monoclinic HfO2 (P21/c), S on O's site next to interstitial H, charge +1, on the O site with 3 Hf at 2.04 to 2.14 Å, atom: S with 5 Hf at 2.37 to 3.20 Å and 8 O at 2.67 to 3.02 Å, part of the defect; HSE06 ΔSCF on r²SCAN geometries (remark: such values missed their lab check, which had only other elements); S 2p binding energy minus that of sulfur substituting for oxygen in charge state 0: 0.32 eV